According to optB88-vdW, Sn2Ti3Hf (Amm2) (remark: doubtful: it includes the strain energy of another functional's geometry) has an energy of mixing from Ti2Sn and Hf2Sn in the P63/mmc structure of 55.6 meV/atom.